1. La2BiSbO4Te2 (Amm2): TM hole effective mass mh* harmonically averaged over directions 0.842 m_0